Calculated properties

When the (112) slab of tetragonal MoSi2 with one Rh atom substituted at the Mo site 3.1 Å below its Si-terminated surface is calculated with r2SCAN+rVV10 on rescaled rev-vdW-DF2 geometries (remark: the same calculation in rev-vdW-DF2 missed its lab check on pure metals), the substitution energy (Rh taken from solid Rh, Mo returned to solid Mo) is 0.31 eV and the segregation energy (from the like site 5.0 Å deep, negative if this site is favored) is -0.30 eV. When C-doped stepped Mo(321) (one dopant atom on the Mo site 2.3 Å below the surface) (C displaced from the lattice site after relaxation) is calculated with rev-vdW-DF2 (remark: this method missed its lab check on pure metals; a host atom moved far off its site), the substitution energy (C taken from gaseous CH4 minus 2 H2, Mo returned to solid Mo) is 2.09 eV and the segregation energy (from the like site 4.0 Å deep, negative if this site is favored) is -1.56 eV. When substitutional Ge on one Si site 1.5 Å below the Si-terminated IrSi(011) surface (lattice constants ordered b < a < c) is calculated with rev-vdW-DF2 (remark: this method missed its lab check on pure metals), the substitution energy (Ge taken from solid Ge, Si returned to solid Si) is 0.79 eV and the segregation energy (from the like site 4.5 Å deep, negative if this site is favored) is -0.01 eV. When Au substituted at the Ta position in non-crystalline Ta36Si14N50 (site-averaged) is calculated with r2SCAN (remark: not checked against measurements; a learned potential made the glass; the glass settled further at some sites; only 1 site gave a value), the substitution energy (against bulk Au and bulk Ta) is 2.77 eV. We ran RPBE on rescaled rev-vdW-DF2 geometries on substitutional Ti on one Si site 1.9 Å below the Si-terminated NbSi2(10-12) surface (remark: the same calculation in rev-vdW-DF2 missed its lab check on pure metals) and found that its substitution energy (Ti taken from solid Ti, Si returned to solid Si) is 1.03 eV and its segregation energy (from the like site 4.1 Å deep, negative if this site is favored) is 0.04 eV. We ran BEEF-vdW on rescaled rev-vdW-DF2 geometries on boron replacing one silicon atom 0.5 Å beneath the C54-phase TiSi2(131) surface terminated by silicon and titanium (a < b < c setting) (remark: the same calculation in rev-vdW-DF2 missed its lab check on pure metals; a host atom moved far off its site) and found that its substitution energy (B taken from gaseous BH3 minus 3/2 H2, Si returned to solid Si) is -0.17 eV and its segregation energy (from the like site 4.6 Å deep, negative if this site is favored) is -0.95 eV. When S-doped Ir(111) (one substitutional dopant, site 2.2 Å below the surface) is calculated with rev-vdW-DF2 (remark: this method missed its lab check on pure metals), the substitution energy (S taken from gaseous H2S minus H2, Ir returned to solid Ir) is 1.72 eV and the segregation energy (from the like site 4.4 Å deep, negative if this site is favored) is -0.59 eV. We ran BEEF-vdW on rescaled rev-vdW-DF2 geometries on a single Mo-for-Si substitution in the terminating Si plane of Mo3Si(110) (remark: the same calculation in rev-vdW-DF2 missed its lab check on pure metals) and found that its substitution energy (Mo taken from solid Mo, Si returned to solid Si) is 2.61 eV and its segregation energy (from the like site 3.2 Å deep, negative if this site is favored) is 0.47 eV.